crystal	symmetry	theory	result
SnSiGe<sub>2</sub>O<sub>8</sub>	C2, no. 5	DFT-PBEsol	mean distance from Si to its 4 nearest neighbours 1.630 Å; mean distance from Ge to its 4 nearest neighbours 1.753 Å
GeSiN<sub>2</sub>O	Cm, no. 8	DFT-PBEsol	mean distance from Si to its 4 nearest neighbours 1.709 Å